DFT (r2SCAN) predicts that HoCo3Cu2 (P6/mmm) has an imaginary dielectric function ε2 (interband only) at 0.5 eV of 52, an imaginary dielectric function ε2 (interband only) at 0.75 eV of 48, an imaginary dielectric function ε2 (interband only) at 1 eV of 47, an imaginary dielectric function ε2 (interband only) at 1.25 eV of 33, an imaginary dielectric function ε2 (interband only) at 1.5 eV of 25 and an imaginary dielectric function ε2 (interband only) at 2 eV of 25.

DFT (r2SCAN) gives Pd4Pt15Ag (P4/mmm) an imaginary dielectric function ε2 (interband only) at 0.5 eV of 137, an imaginary dielectric function ε2 (interband only) at 0.75 eV of 74, an imaginary dielectric function ε2 (interband only) at 1 eV of 51, an imaginary dielectric function ε2 (interband only) at 1.25 eV of 38, an imaginary dielectric function ε2 (interband only) at 1.5 eV of 30 and an imaginary dielectric function ε2 (interband only) at 2 eV of 20.

r2SCAN+rVV10 predicts that monoclinic Ag5AuTe4 (C2/m, No. 12) has an imaginary dielectric function ε2 (interband only) at 3 eV of 11 and an imaginary dielectric function ε2 (interband only) at 5 eV of 7.7.

DFT (r2SCAN) predicts that rhombohedral Sr2CuZn6Al (R-3m, No. 166) has an imaginary dielectric function ε2 (interband only) at 0.5 eV of 87, an imaginary dielectric function ε2 (interband only) at 0.75 eV of 62, an imaginary dielectric function ε2 (interband only) at 1 eV of 39, an imaginary dielectric function ε2 (interband only) at 1.25 eV of 30, an imaginary dielectric function ε2 (interband only) at 1.5 eV of 29 and an imaginary dielectric function ε2 (interband only) at 2 eV of 23.

DFT (r2SCAN) gives Mg4CuAg2 (R-3m) an imaginary dielectric function ε2 (interband only) at 3 eV of 5.4 and an imaginary dielectric function ε2 (interband only) at 5 eV of 1.9.

DFT (r2SCAN) predicts that monoclinic Nb4CTe5 (C2/m, No. 12) has an imaginary dielectric function ε2 (interband only) at 3 eV of 14 and an imaginary dielectric function ε2 (interband only) at 5 eV of 9.5.

DFT (r2SCAN) predicts that TiTaMoRu (P4mm) has an imaginary dielectric function ε2 (interband only) at 3 eV of 20 and an imaginary dielectric function ε2 (interband only) at 5 eV of 17.

DFT (r2SCAN) gives tetragonal YPt3Ga4 (P4/mmm, No. 123) an imaginary dielectric function ε2 (interband only) at 0.5 eV of 102, an imaginary dielectric function ε2 (interband only) at 0.75 eV of 60, an imaginary dielectric function ε2 (interband only) at 1 eV of 33, an imaginary dielectric function ε2 (interband only) at 1.25 eV of 22, an imaginary dielectric function ε2 (interband only) at 1.5 eV of 13 and an imaginary dielectric function ε2 (interband only) at 2 eV of 9.2.